Computed values

When a sulfur–tin defect pair (SO–SnGa) in beta-gallia [C2/m, #12] is calculated with HSE06 (remark: S_O–Sn_Ga(+5) may not be converged; S_O(+4) may not be converged; the host may rearrange around S_O(+4)), the pair binding energy (energy released on pairing) for S(O)^4+ + Sn(Ga)^+ → (S(O)-Sn(Ga))^5+ is -1.81 eV.

When Si on Ga's site next to Sn on In's site in InGaZnO4 [P2/m] (an ordered alloy) is calculated with HSE06, the pair binding energy (energy released on pairing) for Si(Ga)^+ + Sn(In)^+ → (Si(Ga)-Sn(In))^2+ is -0.38 eV.

We ran HSE06 on a germanium–germanium defect pair (GeSi–GeSi) in beta-silicon nitride and found that its pair binding energy (energy released on pairing) for E_F at the VBM is -0.05 eV, its pair binding energy (energy released on pairing) for E_F at midgap is -0.05 eV and its pair binding energy (energy released on pairing) for neutral defects is -0.05 eV.

We ran HSE06 on a lanthanum–scandium defect pair (LaZr–ScZr) in monoclinic zirconium oxide (remark: the host may rearrange around La_Zr–Sc_Zr(+1); a lower state of La_Zr–Sc_Zr(+1) may be missing; the host may rearrange around La_Zr(+1)) and found that its pair binding energy (energy released on pairing) for La(Zr)^+ + Sc(Zr)^0 → (La(Zr)-Sc(Zr))^+ is 1.73 eV.